{"compound": "arsenopyrite-type FeAsTe (010) surface", "method": "DFT-r2SCAN", "work function [eV]": 4.82}
{"compound": "KTcAs (001) surface", "space_group": "#129", "method": "r2SCAN+rVV10", "work function [eV]": 1.99}
{"compound": "Co2TiSi", "space_group": "Pnma", "system": "(120) surface", "method": "DFT-r2SCAN", "work function [eV]": 4.29}
{"compound": "Zr3Co (021) surface", "space_group": "#63", "method": "DFT-r2SCAN", "work function [eV]": 3.19}
{"compound": "YFeSi2 (061) surface", "space_group": "#63", "system": "no spin", "method": "DFT-PBEsol", "work function [eV]": 4.12}
{"compound": "TiW2Fe (211) surface", "space_group": "#225", "method": "DFT-r2SCAN", "work function [eV]": 3.93}
{"compound": "PtCdIn2 (010) surface", "space_group": "#63", "method": "DFT-r2SCAN", "work function [eV]": 3.96}
{"compound": "Rh3PtAl4 (112) surface", "space_group": "#123", "method": "DFT-r2SCAN", "work function [eV]": 4.97}
{"compound": "Hf2Si", "space_group": "I4/mcm", "system": "(312) surface", "method": "DFT-r2SCAN", "work function [eV]": 3.81}
{"compound": "TiNiGe (210) surface", "space_group": "#62", "system": "no spin", "method": "DFT-r2SCAN", "work function [eV]": 4.58}
{"compound": "LaMnSbTe (001) surface", "space_group": "#129", "method": "r2SCAN+rVV10", "work function [eV]": 3.75}
{"compound": "Fe7Ge", "space_group": "C2/m", "system": "(22-1) surface", "method": "r2SCAN+rVV10", "work function [eV]": 4.79}
{"compound": "Ca2NiRh5B2 (101) surface", "space_group": "#127", "method": "DFT-PBEsol", "work function [eV]": 3.34}
{"compound": "VRu3Si2 (101) surface", "space_group": "#129", "method": "DFT-r2SCAN", "work function [eV]": 4.68}
{"compound": "G-phase MnAl12 (211) surface", "method": "DFT-r2SCAN", "work function [eV]": 4.23}
{"compound": "NaLiHgGe", "space_group": "Pnma", "system": "(100) surface", "method": "DFT-r2SCAN", "work function [eV]": 1.95}